First-principles data

With r2SCAN, we obtain for tetragonal Fe₅Mn₂Ta in I4/mmm a maximum local spin magnetic moment μ_spin within a sphere of 3.44 μ_B.